DFT results

MACE-MPA-0 (machine-learned potential) run on Sr6Bi3IBr2 [C2/m], +1.5% biaxial strain in the (001) plane finished: energy relative to the unstrained cell = 2.387 meV/atom, mean in-plane stress, positive in tension = 0.629 GPa